Calculated properties

formula & symmetry & functional & E$_{form}$ [eV/atom] \\
\hline
K2PaCl6 & P21/c & r²SCAN+rVV10 & -2.34 \\
B$_3$GeNa & Cmcm & r²SCAN+rVV10 & -0.14 \\
Cu$_2$SrTe$_2$ & Pnma & r2SCAN meta-GGA & -0.80 \\
CuO$_4$Tc & P3$_1$21 & r²SCAN+U & -1.35 \\